First-principles data

compound	space group	case	theory	remark	result	experiment
CaNbO3	R3c	Na substituting for Ca, 1 in 6	r2SCAN	-	density of electronic states g(E) within roughly 0.4 eV on either side of the Fermi level 0.287 states/eV per atom	-
Ga3BN2As2	Cm	neutral arsenic monovacancy (next to 2 B and 2 Ga), 32-atom supercell	r2SCAN	-	density of electronic states g(E) within roughly 0.4 eV on either side of the Fermi level 0.122 states/eV per atom	-
Fe2CuS3	Pnma	chlorine at the sulfur position (next to 2 Cu and 2 Fe), 1/12 substitution	MS1	doubtful: the run may have ended in a false, metastable or unconverged electronic or spin state	density of electronic states g(E) within roughly 0.4 eV on either side of the Fermi level 0.395 states/eV per atom	-
Au3Ba2Ge	Pmm2	palladium at the gold position (next to 3 Au), 8.33% Pd doping	vdW-DF3-opt1	-	density of electronic states g(E) within roughly 0.4 eV on either side of the Fermi level 0.554 states/eV per atom	-
GaScY2N	P4/mmm	neutral antisite gallium on the scandium sublattice, 30-atom supercell	r²SCAN+D3(BJ)	-	density of electronic states g(E) within roughly 0.4 eV on either side of the Fermi level 0.426 states/eV per atom	-
Fe3C	R-3c	boron at the carbon position, 1/8 substitution	PBEsol	-	density of electronic states g(E) within roughly 0.4 eV on either side of the Fermi level 0.882 states/eV per atom; spin polarization near EF -35.65 %; total spin magnetic moment of the cell 42.74 μB; largest atomic spin magnetic moment 1.907 μB	-
Al2Nb2Ti3	R-3m	-	OFR2	-	density of electronic states g(E) within roughly 0.4 eV on either side of the Fermi level 1.053 states/eV per atom	-
CuAuPt4Co2	P4mm	iron at the cobalt position (site 2 of 2), 25% Fe doping	SCAN+rVV10	-	density of electronic states g(E) within roughly 0.4 eV on either side of the Fermi level 0.660 states/eV per atom; spin polarization near EF -30.92 %; total spin magnetic moment of the cell 11.67 μB; largest atomic spin magnetic moment 3.375 μB	-
RuUB4	Cmmm	-	HSE06	-	density of electronic states g(E) within roughly 0.4 eV on either side of the Fermi level 0.347 states/eV per atom	-
Hf2Si	I4/mcm	aluminum at the silicon position, 1/8 substitution	r2SCAN	-	density of electronic states g(E) within roughly 0.4 eV on either side of the Fermi level 0.464 states/eV per atom	-
Mg4La2RhAg	Amm2	K substituting for La (13-fold site), 1 in 8	r2SCAN	-	density of electronic states g(E) within roughly 0.4 eV on either side of the Fermi level 0.571 states/eV per atom	-
Bi8Pd3Pt	R-3	-	r2SCAN	-	density of electronic states g(E) within roughly 0.4 eV on either side of the Fermi level 0.420 states/eV per atom	-
Ca2Pt2In3Sn	Cm	Zn substituting for In (next to 5 Ca, 3 In, 3 Pt and 1 Sn), 16.7% Zn	mBEEF	-	density of electronic states g(E) within roughly 0.4 eV on either side of the Fermi level 0.368 states/eV per atom	-
Ag3Au12Pd	P4/mmm	neutral interstitial hydrogen, 32-atom supercell	TASK	-	density of electronic states g(E) within roughly 0.4 eV on either side of the Fermi level 0.270 states/eV per atom	-
La2PdCu3Sn4	C222	Al substituting for Sn (site 2 of 3), 1 in 12	r2SCAN	-	density of electronic states g(E) within roughly 0.4 eV on either side of the Fermi level 0.423 states/eV per atom	-
W2MoAl8	C2/m	Hg substituting for Al (next to 7 Al and 5 W), 1 in 24	optPBE-vdW	doubtful: the average over energy may be far from the value at the Fermi level itself, and can even change the other way	density of electronic states g(E) within roughly 0.4 eV on either side of the Fermi level 0.234 states/eV per atom	-
ZrTaMo2S8	P-6m2	-	vdW-DF-C09	-	density of electronic states g(E) within roughly 0.4 eV on either side of the Fermi level 0.285 states/eV per atom	-
Ti4N2PSb	P-6m2	neutral antimony monovacancy, 32-atom supercell	optB88-vdW	-	density of electronic states g(E) within roughly 0.4 eV on either side of the Fermi level 0.567 states/eV per atom	-
Mo2V3ZrN6	P3m1	chromium at the molybdenum position (site 1 of 2), 25% Cr doping	vdW-DF-C09	-	density of electronic states g(E) within roughly 0.4 eV on either side of the Fermi level 0.541 states/eV per atom	-
Hf3Zr2C3N2	Cm	-	SOGGA	-	density of electronic states g(E) within roughly 0.4 eV on either side of the Fermi level 0.220 states/eV per atom	-
TlLu3C	Pm-3m	lanthanum at the lutetium position, 1/24 substitution	r2SCAN	-	density of electronic states g(E) within roughly 0.4 eV on either side of the Fermi level 0.176 states/eV per atom	-
Ir2PuSi2	P4/nmm	gallium at the silicon position (4-fold site), 12.5% Ga doping	PBEsol	not the ground state	density of electronic states g(E) within roughly 0.4 eV on either side of the Fermi level 1.691 states/eV per atom; spin polarization near EF 69.96 %; total spin magnetic moment of the cell 20.23 μB; largest atomic spin magnetic moment 4.767 μB	-
L12 Ni3Ge	Pm-3m	-	BEEF-vdW	-	density of electronic states g(E) within roughly 0.4 eV on either side of the Fermi level 0.685 states/eV per atom	-
AgIr3Sc4	P4/mmm	neutral silver monovacancy, 32-atom supercell	OFR2	doubtful	density of electronic states g(E) within roughly 0.4 eV on either side of the Fermi level 0.476 states/eV per atom	-
Ni3Sn-type SnMn3	-	indium at the tin position, 1/6 substitution	PBEsol	-	density of electronic states g(E) within roughly 0.4 eV on either side of the Fermi level 1.333 states/eV per atom; spin polarization near EF 33.67 %; largest atomic spin magnetic moment 1.649 μB	-
GaZnSc2	Fm-3m	-	PBEsol	-	density of electronic states g(E) within roughly 0.4 eV on either side of the Fermi level 0.639 states/eV per atom	-
Zr2Ru12Si7	P-6	neutral Si vacancy (3-fold site), 42-atom cell	PBEsol	-	density of electronic states g(E) within roughly 0.4 eV on either side of the Fermi level 0.801 states/eV per atom	-
HfGa2-type Al2Ti	-	magnesium at the titanium position, 12.5% Mg doping	PBEsol	-	density of electronic states g(E) within roughly 0.4 eV on either side of the Fermi level 0.454 states/eV per atom	-
Al4ZnAg3Sr2	C222	magnesium at the silver position (4-fold site), 1/9 substitution	AM05	-	density of electronic states g(E) within roughly 0.4 eV on either side of the Fermi level 0.467 states/eV per atom	-
UAs2	Pnma	-	r2SCAN	-	density of electronic states g(E) within roughly 0.4 eV on either side of the Fermi level 0.722 states/eV per atom; spin polarization near EF 82.17 %; largest atomic spin magnetic moment 2.042 μB	UAs2 (P4/nmm): ordered moment = 1.6 μB (for U, 4.2 K)
MoNi2Ge3	Pmc2_1	bismuth at the germanium position (next to 4 Mo and 2 Ni), 1/12 substitution	r2SCAN	-	density of electronic states g(E) within roughly 0.4 eV on either side of the Fermi level 0.337 states/eV per atom	-
MoNb2Si2	P4/mbm	-	PBEsol+SOC	-	density of electronic states g(E) within roughly 0.4 eV on either side of the Fermi level 0.643 states/eV per atom	-